| Compound | Symmetry | System | Method | Remark | Result |
|---|---|---|---|---|---|
| Hf2N2S | Immm | Hf vacancy | r²SCAN with HSE06 band edges | - | (2+/4-) transition level above the valence band 1.07 eV; (2+/4-) transition level below the conduction band 2.13 eV |
| Ge2SeS | Pmc21 | Se vacancy | r²SCAN+rVV10 with HSE06 band edges | - | (2+/+) double donor level above the valence band 0.38 eV; (2+/+) double donor level below the conduction band 1.17 eV; (+/0) donor level above the valence band 0.38 eV; (+/0) donor level below the conduction band 1.17 eV |
| tin(II) monofluorophosphate | P2_1/c | Sb substituting for Sn | r²SCAN+rVV10 with HSE06 band edges | further charges may be stable | (+/0) donor level above the valence band 2.96 eV; (+/0) donor level below the conduction band 1.50 eV; (0/-) acceptor level above the valence band 3.10 eV; (0/-) acceptor level below the conduction band 1.35 eV |
| Ba3NF3 | P2_1/m | native Ba interstitial | HSE | further charges may be stable | (2+/+) double donor level above the valence band 1.83 eV; (2+/+) double donor level below the conduction band 0.44 eV; (+/0) donor level above the valence band 2.06 eV; (+/0) donor level below the conduction band 0.21 eV |